DFT results

At the r²SCAN level, substitutional Cd on the Si site in zincblende Ge$_{0.5}$Si$_{0.5}$ shows a Bader charge of the Cd atom (defect charge -1) of 0.13 e and a Bader charge of the Cd atom (defect charge -2) of 0.11 e.